DFT results

SnPd8As2 (P-1), Sn-119 Mossbauer data | DFT-r2SCAN | isomer shift against CaSnO3 or SnO2 (Sn) 1.60 mm/s | quadrupole splitting (Sn) -1.39 mm/s | field gradient Vzz (Sn) 16.4 ×10²¹ V/m² | field gradient's asymmetry (Sn) 0.37
GaCu4Ca2Ge3 (P-4m2) | DFT-r2SCAN | permittivity at 633 nm (ε1) -9.4 | permittivity at 633 nm (ε2) 13